First-principles data

r2SCAN with HSE06 band edges gives the point defect Li_Si in α-quartz SiO2 (under the most favourable growth conditions for the dopant, Δμ_Li = -3.14 eV and Δμ_Si = -6.86 eV relative to the elemental phases) (remark: not converged with the cell's size; not checked against measurements) a formation energy (charge +3, Fermi level at VBM) of 2.35 eV and a formation energy (charge +2, Fermi level at VBM) of 3.72 eV.
r2SCAN with HSE06 band edges + a polaron self-interaction correction predicts that the point defect In_Zr in orthorhombic ordered Hf0.5Zr0.5O2 (space group Cmmm) (under the most favourable growth conditions for the dopant, Δμ_In = -2.98 eV and Δμ_Zr = -9.04 eV relative to the elemental phases) (remark: the host itself is unstable; the chemical potentials are unsure; not checked against measurements) has a formation energy (charge 0, Fermi level at VBM) of 1.83 eV.
r2SCAN+rVV10 with HSE06 band edges gives the point defect O_S in 2H-MoS2 (under the most favourable growth conditions for the dopant, Δμ_O = -1.98 eV and Δμ_S = -0.22 eV relative to the elemental phases) (remark: not checked against measurements) a formation energy (charge 0, Fermi level at VBM) of 0.52 eV and a formation energy (EF = Eg/2) of 0.52 eV.
r2SCAN with HSE06 band edges predicts that the point defect Zn_Ce in ceria (CeO2) (under the most favourable growth conditions for the dopant, Δμ_Zn = -2.18 eV and Δμ_Ce = -8.97 eV relative to the elemental phases) (remark: not checked against measurements) has a formation energy (charge -2, Fermi level at VBM) of 7.01 eV and a formation energy (EF = Eg/2) of 3.38 eV.
r2SCAN+rVV10 with HSE06 band edges predicts that the point defect F_i in monoclinic As2Se3 (space group C2/m) (at the chemical-potential limit giving the lowest formation energy, Δμ(F) = -2.97 eV (elemental reference)) (remark: a lower state may be missing; not checked against measurements) has a formation energy (charge +1, Fermi level at VBM) of 0.87 eV, a formation energy (charge 0, Fermi level at VBM) of 1.57 eV, a formation energy (charge -1, Fermi level at VBM) of 1.65 eV and a formation energy (EF = Eg/2) of 1.12 eV.
r2SCAN with HSE06 band edges predicts that the point defect O_N in wurtzite AlN (space group P6_3mc) (under the most favourable growth conditions for the dopant, Δμ_O = -5.51 eV and Δμ_N = -3.26 eV relative to the elemental phases) (remark: not checked against measurements) has a formation energy (charge +1, Fermi level at VBM) of -2.73 eV, a formation energy (charge -1, Fermi level at VBM) of 7.79 eV, a formation energy (charge -2, Fermi level at VBM) of 13.82 eV and a formation energy (EF = Eg/2) of 0.07 eV.
r2SCAN with HSE06 band edges + a polaron self-interaction correction gives the point defect Mg_i in ferroelectric LiNbO3 (space group R3c) (at the chemical-potential limit giving the lowest formation energy, Δμ(Mg) = -2.47 eV (elemental reference)) (remark: a lower state may be missing; not checked against measurements) a formation energy (charge +1, Fermi level at VBM) of -2.56 eV.
r2SCAN with HSE06 band edges gives the point defect Sn_Sc in C-type Sc2O3 (substitutional 8a site bonded to 6 O, mean bond length at the site 2.12 Å, chemical-potential limit that minimises the formation energy, μ_Sn − μ_Sn(elemental) = 0 eV, μ_Sc − μ_Sc(elemental) = -5.45 eV) (remark: not checked against measurements) a formation energy (charge +1, Fermi level at VBM) of -3.02 eV, a formation energy (charge 0, Fermi level at VBM) of 1.72 eV, a formation energy (charge -1, Fermi level at VBM) of 5.66 eV and a formation energy (EF = Eg/2) of -0.17 eV.
r2SCAN with HSE06 band edges gives Pb on Ga's site in ZnInGaO4 (space group R3m) (in the growth that favours it most, with chemical potentials relative to the elements of -1.39 eV for Pb and -3.76 eV for Ga) (remark: not checked against measurements) a formation energy (charge +1, Fermi level at VBM) of -0.63 eV, a formation energy (charge -1, Fermi level at VBM) of 4.51 eV and a formation energy (EF = Eg/2) of 0.89 eV.
r2SCAN with HSE06 band edges + a hydrogenic model with r2SCAN's band mass gives Hf on Zn's site in wurtzite ZnO (space group P63mc) (in the growth that favours it most, with chemical potentials relative to the elements of -4.84 eV for Hf and 0 eV for Zn) (remark: not checked against measurements) a formation energy (charge +1, Fermi level at VBM) of -0.88 eV and a formation energy (charge 0, Fermi level at VBM) of 1.63 eV.
r2SCAN+rVV10 with HSE06 band edges gives the point defect P_Se in 2H-MoSe2 (under the most favourable growth conditions for the dopant, Δμ_P = -0.28 eV and Δμ_Se = -0.55 eV relative to the elemental phases) (remark: not checked against measurements) a formation energy (charge 0, Fermi level at VBM) of 1.33 eV, a formation energy (charge -1, Fermi level at VBM) of 1.42 eV and a formation energy (EF = Eg/2) of 0.73 eV.
r2SCAN with HSE06 band edges predicts that Sn on Si's site in FeSi-type RuSi (space group P213) (in the growth that favours it most, with chemical potentials relative to the elements of -0.25 eV for Sn and -1.32 eV for Si) (remark: an unsure finite-size correction; the defect may not keep this charge in a larger cell; not checked against measurements) has a formation energy (charge -2, Fermi level at VBM) of 2.59 eV.
r2SCAN with HSE06 band edges + a polaron self-interaction correction gives the point defect Y_Hf in m-HfO2 (under the most favourable growth conditions for the dopant, Δμ_Y = -8.29 eV and Δμ_Hf = -9.21 eV relative to the elemental phases) (remark: not checked against measurements) a formation energy (charge 0, Fermi level at VBM) of 2.01 eV.
r2SCAN with HSE06 band edges gives W on Zr's site in ZrO2 (space group P42/nmc) (in the growth that favours it most, with chemical potentials relative to the elements of 0 eV for W and -4.86 eV for Zr) (remark: not checked against measurements) a formation energy (charge +2, Fermi level at VBM) of -6.16 eV, a formation energy (charge +1, Fermi level at VBM) of -2.73 eV, a formation energy (charge 0, Fermi level at VBM) of 1.08 eV, a formation energy (charge -1, Fermi level at VBM) of 7.04 eV, a formation energy (charge -2, Fermi level at VBM) of 11.61 eV and a formation energy (charge -3, Fermi level at VBM) of 16.69 eV.
r2SCAN with HSE06 band edges + a hydrogenic model with r2SCAN's band mass predicts that the point defect Ta_Sn in rutile SnO2 (space group P4_2/mnm) (under the most favourable growth conditions for the dopant, Δμ_Ta = -3.92 eV and Δμ_Sn = 0 eV relative to the elemental phases) (remark: not checked against measurements) has a formation energy (charge 0, Fermi level at VBM) of 0.04 eV.
r2SCAN+rVV10 with HSE06 band edges gives the point defect Zn_i in zincblende InSb (space group F-43m) (at the chemical-potential limit giving the lowest formation energy, Δμ(Zn) = 0 eV (elemental reference)) (remark: an unsure finite-size correction; a lower state may be missing; not checked against measurements) a formation energy (charge +2, Fermi level at VBM) of 0.87 eV and a formation energy (EF = Eg/2) of 1.23 eV.
r2SCAN with HSE06 band edges predicts that the point defect Cu_Ga in cubic GaAs (under the most favourable growth conditions for the dopant, Δμ_Cu = 0 eV and Δμ_Ga = -0.9 eV relative to the elemental phases) (remark: not checked against measurements) has a formation energy (charge 0, Fermi level at VBM) of 1.36 eV, a formation energy (charge -1, Fermi level at VBM) of 1.56 eV, a formation energy (charge -2, Fermi level at VBM) of 2.12 eV and a formation energy (EF = Eg/2) of 0.76 eV.
r2SCAN with HSE06 band edges gives Ti on Si's site in alpha-Si3N4 (space group P31c) (on the 6c site with 4 N neighbours at a mean 1.74 Å, in the growth that favours it most, with chemical potentials relative to the elements of -2.87 eV for Ti and -1.6 eV for Si) (remark: not checked against measurements) a formation energy (charge 0, Fermi level at VBM) of 1.24 eV, a formation energy (charge -1, Fermi level at VBM) of 5.42 eV, a formation energy (charge -2, Fermi level at VBM) of 11.05 eV and a formation energy (EF = Eg/2) of 1.24 eV.
HSE06 hybrid DFT gives the point defect Cl_i in rutile MgF2 (μi = μi(pure element) for every species) (remark: a lower state may be missing; the guest may have taken a host atom's site; not checked against measurements) a formation energy (charge +3, Fermi level at VBM) of 0.21 eV and a formation energy (charge +2, Fermi level at VBM) of 0.52 eV.
r2SCAN+rVV10 with HSE06 band edges predicts that the point defect Ge_Te in hexagonal MoTe2 (under the most favourable growth conditions for the dopant, Δμ_Ge = 0 eV and Δμ_Te = -0.19 eV relative to the elemental phases) (remark: a lower state may be missing; the defect may not keep this charge in a larger cell; not checked against measurements) has a formation energy (charge -2, Fermi level at VBM) of 3.67 eV.
HSE06 hybrid DFT gives the point defect Na_B in zincblende BP (space group F-43m) (μi = μi(pure element) for every species) (remark: not checked against measurements) a formation energy (charge +2, Fermi level at VBM) of 6.20 eV, a formation energy (charge +1, Fermi level at VBM) of 6.25 eV, a formation energy (charge -1, Fermi level at VBM) of 8.14 eV and a formation energy (charge -2, Fermi level at VBM) of 9.91 eV.
r2SCAN+rVV10 with HSE06 band edges + a polaron self-interaction correction gives Er on B's site in h-BN (space group P63/mmc) (with chemical potentials relative to the elements of 0 eV for Er and 0 eV for B) (remark: not converged with the cell's size; the guest's 4f shell is frozen; not checked against measurements) a formation energy (charge +1, Fermi level at VBM) of 2.13 eV.
r2SCAN with HSE06 band edges + a hydrogenic model with r2SCAN's band mass gives the point defect Al_Si in tetragonal ordered Ge0.25Si0.75 (space group P-4m2) (at the 2g position of the ordered alloy, a site surrounded by 2 Si and 2 Ge atoms at 2.38 Å on average, under growth where the defect forms most readily, with Al and Si chemical potentials of 0 and 0 eV relative to their elemental values) (remark: not checked against measurements) a formation energy (charge 0, Fermi level at VBM) of 0.99 eV.
r2SCAN with HSE06 band edges predicts that C on Y's site in rhombohedral YOF (space group R-3m) (in the growth that favours it most, with chemical potentials relative to the elements of 0 eV for C and -6.25 eV for Y) (remark: an unsure finite-size correction; not checked against measurements) has a formation energy (charge -3, Fermi level at VBM) of 18.71 eV.
r2SCAN with HSE06 band edges gives the point defect H_i in Si-I (at the chemical-potential limit giving the lowest formation energy, Δμ(H) = -0.71 eV (elemental reference)) (remark: not checked against measurements) a formation energy (charge +1, Fermi level at VBM) of 1.53 eV, a formation energy (charge 0, Fermi level at VBM) of 2.43 eV, a formation energy (charge -1, Fermi level at VBM) of 3.20 eV and a formation energy (EF = Eg/2) of 2.10 eV.
r2SCAN with HSE06 band edges gives the point defect As_O in cubic Y2O3 (under the most favourable growth conditions for the dopant, Δμ_As = 0 eV and Δμ_O = -4.04 eV relative to the elemental phases) (remark: an unsure finite-size correction; not checked against measurements) a formation energy (charge +5, Fermi level at VBM) of -7.24 eV, a formation energy (charge +4, Fermi level at VBM) of -5.02 eV and a formation energy (charge +3, Fermi level at VBM) of -3.60 eV.
r2SCAN with HSE06 band edges predicts that the point defect Mo_Mg in MgAl2O4 spinel (under the most favourable growth conditions for the dopant, Δμ_Mo = 0 eV and Δμ_Mg = -3.05 eV relative to the elemental phases) (remark: an unsure finite-size correction; not checked against measurements) has a formation energy (charge +4, Fermi level at VBM) of -7.84 eV and a formation energy (charge +3, Fermi level at VBM) of -6.59 eV.
r2SCAN with HSE06 band edges predicts that interstitial W in Ta3N5 (space group Cmcm) (in the growth that favours it most, with chemical potentials relative to the elements of 0 eV for W) (remark: a lower state may be missing; an unsure finite-size correction; not checked against measurements) has a formation energy (charge +6, Fermi level at VBM) of -7.01 eV, a formation energy (charge +5, Fermi level at VBM) of -5.81 eV and a formation energy (EF = Eg/2) of -0.20 eV.
HSE06 hybrid DFT predicts that the point defect Sb_Te in cubic ZnTe (space group F-43m) (μi = μi(pure element) for every species) (remark: not converged with the cell's size; not checked against measurements) has a formation energy (charge 0, Fermi level at VBM) of 1.90 eV.
r2SCAN with HSE06 band edges + a hydrogenic model with r2SCAN's band mass gives the point defect Na_i in alpha-GaN (at the chemical-potential limit giving the lowest formation energy, Δμ(Na) = -0.15 eV (elemental reference)) (remark: a lower state may be missing; not checked against measurements) a formation energy (charge 0, Fermi level at VBM) of 4.58 eV.
r2SCAN+rVV10 with HSE06 band edges predicts that Ru on W's site in 2H-WS2 (space group P63/mmc) (in the growth that favours it most, with chemical potentials relative to the elements of 0 eV for Ru and -0.53 eV for W) (remark: not checked against measurements) has a formation energy (charge +2, Fermi level at VBM) of 1.94 eV, a formation energy (charge +1, Fermi level at VBM) of 1.90 eV, a formation energy (charge 0, Fermi level at VBM) of 2.40 eV and a formation energy (EF = Eg/2) of 2.40 eV.
r2SCAN with HSE06 band edges + a polaron self-interaction correction gives the point defect Zr_Dy in C-type Dy2O3 (substitutional 8a site bonded to 6 O, mean bond length at the site 2.28 Å, chemical-potential limit that minimises the formation energy, μ_Zr − μ_Zr(elemental) = -0.18 eV, μ_Dy − μ_Dy(elemental) = -1.01 eV) (remark: the guest's 4f shell is frozen; not checked against measurements) a formation energy (charge 0, Fermi level at VBM) of 0.15 eV.